Calculated properties

Crystal; Symmetry; System; Theory; Remark; Result
ScInN2; P3m1; 4 + 4 superlattice; PBEsol; -; "volumetric mass density 5.429 g/cm³; mean nearest-neighbor separation 2.111 Å; a 3.615 Å; average bond length from In to its 4 closest atoms 2.167 Å; average bond length from Sc to its 4 closest atoms 2.100 Å"
As1 Bi1 Ga4 P1 Sb1; No. 8; 1/1 SL; PET-OMat-S (machine-learned potential); -; "G_H 28.42 GPa; Young's modulus (Voigt–Reuss–Hill average) 71.43 GPa; highest zone-center phonon frequency of the computed cell 322.4 cm-1; ν_H 0.257; polycrystalline longitudinal elastic wave velocity v_l 3.969 km s⁻¹; isotropic aggregate V_S 2.270 km s⁻¹"
Sr2ZrTiO6; P4/mmm; 1 + 1 superlattice; PBEsol; doubtful; average electron effective mass 0.65 m_e
Mg3SbAs; P2/c; 2 + 2 superlattice; PBEsol; -; "volumetric mass density 3.819 g/cm³; mean nearest-neighbor separation 2.704 Å; a 6.952 Å; b 8.835 Å; lattice constant c 7.633 Å; angle β between the conventional lattice vectors a and c 90.36 deg"
N4 Nb1 Ta1 Zr2; No. 8; 1/1 SL; r2SCAN; -; "volumetric mass density 9.408 g/cm³; mean nearest-neighbor separation 2.221 Å; a 12.26 Å; b 3.068 Å; lattice constant c 5.331 Å; angle β between the conventional lattice vectors a and c 115.6 deg"
Mo1 S2; -; 2D form; MACE-MPA-0+D3(BJ) (machine-learned potential); -; formation enthalpy -0.9 eV/atom
CsRbO2; Pmmm; 2 + 2 superlattice; PBEsol; -; average bond length from Cs to its 6 closest atoms 2.948 Å
S2 Sn1; -; 2D form, bilayer, 180° twist, S on top of Sn; MS2; -; theoretical direct gap E_g,dir 2.059 eV